Pnma Sr2Si(001) on P-3m1 Sm2O2S(01-11) by r2SCAN+rVV10 → work of separation 0.64 J/m², shortest distance across 2.38 Å, interface dipole -0.58 eV